Calculated properties

NaPb3Se4 (space group Pm-3m) | DFT (r2SCAN) | ΔEf -0.72 eV per atom
hexagonal Ti₅Ge₃ (space group P6₃/mcm) | DFT (r2SCAN) | G 88 GPa | tensile modulus 217 GPa
NaFe4S4 (space group P2/m) | r2SCAN+rVV10 | largest atom-resolved magnetic moment 3.07 μB | magnetization 0.00 T
tetragonal Li₂BaSiS₄ (space group I4̄2m) | r2SCAN+rVV10 | crystal density 2.94 g cm⁻³ | energy relative to the most stable decomposition products -13 meV atom⁻¹ | cohesion energy 4.43 eV per atom
Cs2CuSb (space group Cmme) | HSEsol | calculated electronic band gap 1.78 eV
monoclinic SnMoF₅ (space group C2/c) | r2SCAN+U | volume per atom 15.2 Å³/atom
trigonal CaICl (space group P3m1) | r2SCAN+rVV10 | crystal density 3.36 g cm⁻³ | energy relative to the most stable decomposition products 34 meV atom⁻¹ | cohesion energy 3.95 eV per atom
rhombohedral Li₅HgTl (space group R3m) | DFT (r2SCAN) | ΔEf -0.28 eV per atom
TcMnBe2 (space group P4/nmm) | DFT-PBE | largest atom-resolved magnetic moment 2.71 μB | magnetization 0.00 T | spin polarization ratio at the Fermi energy (absolute value) 0.0 % | energy advantage of parallel spin alignment over the best alternative arrangement -63 meV per magnetic atom
HoPaO4 (space group P4/mmm) | DFT (r2SCAN) | crystal density 9.99 g cm⁻³
rhombohedral Y₂CuCoO₆ (space group R3̄) | r2SCAN+rVV10 | ΔEf -2.47 eV per atom
monoclinic BaAgS₂ (space group C2/m) | hybrid DFT (HSE06) | net magnetization 0.00 Bohr magnetons per atom
tetragonal NaFeN (space group P4₂/mmc) | DFT (r2SCAN) | net magnetization 0.00 Bohr magnetons per atom
orthorhombic LiCo₂O₄ (space group Imma) | r2SCAN+U | crystal density 4.95 g cm⁻³
orthorhombic NaNO₃ (space group Pnma) | r2SCAN+rVV10 | crystal density 2.45 g cm⁻³ | cohesion energy 3.92 eV per atom [experimental value: NaNO3 (R-3c): cohesive energy 1795.4 kJ/mol (298 K); NaNO3 (soda-niter, R-3c): density 2.261 g/cm³]
rhombohedral BaGa₃Te₄ (space group R3̄m) | r2SCAN+rVV10 | volume per atom 36.5 Å³/atom
rhombohedral Na₅Re₃O₁₂ (space group R3̄) | DFT (r2SCAN) | ΔEf -1.83 eV per atom
monoclinic Cl₂·H₂O (space group P2/c) | r2SCAN+D4 | crystal density 1.91 g cm⁻³ | energy relative to the most stable decomposition products 46 meV atom⁻¹
CaAl2Si2-type BaMg₂As₂ | DFT-PBE | crystal density 4.07 g cm⁻³ | cohesion energy 3.13 eV per atom
MgAsP (space group Pna21) | DFT (r2SCAN) | net magnetization 0.00 Bohr magnetons per atom
orthorhombic BaMn₂O₃ (space group Immm) | DFT (r2SCAN) | ΔEf -2.24 eV per atom
Cs2ZrF6 (space group Fm-3m) | DFT (r2SCAN) | net magnetization 0.00 Bohr magnetons per atom
hexagonal TaTe₃ (space group P6₃/mcm) | r2SCAN+rVV10 | ΔEf -0.25 eV per atom
Eu2ON (space group P4/mmm) | hybrid DFT (HSE06) | largest atom-resolved magnetic moment 6.65 μB | magnetization 2.35 T | energy advantage of parallel spin alignment over the best alternative arrangement 24 meV per magnetic atom
tetragonal Tl₂Mn₂OF₅ (space group I4mm) | r2SCAN+U (remark: the magnetic order is undecided) | net magnetization 0.90 Bohr magnetons per atom
hexagonal Li₂Ni₁₂P₇ (space group P6̄) | DFT (r2SCAN) | crystal density 6.39 g cm⁻³ | energy relative to the most stable decomposition products -16 meV atom⁻¹ | cohesion energy 4.55 eV per atom | total DOS at the Fermi energy 0.52 per eV per atom
tetragonal Cs₂SnI₂Br₄ (space group I4/mmm) | an optimally tuned hybrid (PBE-based, with a spin-orbit correction) | calculated optimally tuned hybrid-functional separation between the lowest direct gap and the fundamental gap 0.00 eV
hexagonal Ni₃Se₂S (space group P6₃/mmc), double counting: following, kelvin: 600 | PBEsol+DMFT at 600 K, paramagnetic | charge gap of the paramagnetic DMFT solution 0.0 eV | mass enhancement m*/m from DFT+DMFT 1.6 | DMFT-calculated electronic heat capacity coefficient per f.u. 11.7 mJ/(mol K²) | largest long-time local moment (z component, paramagnetic DMFT) 0.2 μB | largest unscreened (instantaneous) local moment along one axis within DMFT 1.08 μB
tetragonal BaMgHgAs₂ (space group I4̄m2) | r2SCAN+rVV10, from the elastic constants | polycrystalline longitudinal sound velocity 3.45 km s⁻¹ | transverse elastic wave velocity vt of the polycrystalline material 1.83 km s⁻¹ | elastic Debye temperature 201 K
rhombohedral Cs₄CaMg₃F₁₂ (space group R3̄m) | DFT (r2SCAN) | centre of gravity of the occupied Cs p-orbital PDOS -4.29 eV
monoclinic Li₈Bi₂PdO₁₀ (space group C2/m) | G0W0 with spin-orbit coupling | calculated electronic band gap 2.74 eV
monoclinic RhGeS (space group P2₁/c) | DFT (r2SCAN) | ΔEf -0.57 eV per atom